Computed values

Zr2MgIn (Pmmm) was studied in DFT-HSE06, where its density of states within about 0.2 eV of the Fermi level equals 0.558 states/eV per atom, its mean Fermi velocity equals 4.210 10⁵ m/s, its shear modulus (Hill average) equals 42.91 GPa, its Young's modulus (Hill average) equals 110.5 GPa, its Poisson's ratio (Hill average) equals 0.288 and its longitudinal speed of sound in a polycrystal equals 4.852 km/s.